First-principles data

| crystal | space group | theory | distance to the next valence band of its spin [eV] |
|---|---|---|---|
| Fr2MnBr4 | P21/m | r2SCAN+U+rVV10 | 0.01 |